r2SCAN+rVV10 run on Sr4SbP2 (I-42d) finished: Drude plasma frequency = 1.69 eV, Fermi velocity vF (rms) = 1.87 ×10⁵ m/s, ρ0 × λ = 37.1 ×10⁻¹⁶ Ω m², smallest principal plasma frequency = 1.64 eV, max. plasma freq. = 1.71 eV, ρ × λ (best axis) = 36.4 ×10⁻¹⁶ Ω m²
r2SCAN run on CaYNi2In4 (Amm2) finished: Drude plasma frequency = 4.01 eV, Fermi velocity vF (rms) = 5.37 ×10⁵ m/s, ρ0 × λ = 17.3 ×10⁻¹⁶ Ω m², smallest principal plasma frequency = 3.76 eV, max. plasma freq. = 4.45 eV, ρ × λ (best axis) = 14.2 ×10⁻¹⁶ Ω m²
r2SCAN run on CaPtAl (Pnma) finished: Drude plasma frequency = 4.15 eV, Fermi velocity vF (rms) = 5.48 ×10⁵ m/s, ρ0 × λ = 16.5 ×10⁻¹⁶ Ω m², smallest principal plasma frequency = 2.98 eV, max. plasma freq. = 5.23 eV, ρ × λ (best axis) = 10.1 ×10⁻¹⁶ Ω m²
r2SCAN run on AuGaAl (P4/nmm) finished: Drude plasma frequency = 7.25 eV, Fermi velocity vF (rms) = 11.0 ×10⁵ m/s, ρ0 × λ = 11.0 ×10⁻¹⁶ Ω m², smallest principal plasma frequency = 6.68 eV, max. plasma freq. = 7.52 eV, ρ × λ (best axis) = 10.2 ×10⁻¹⁶ Ω m²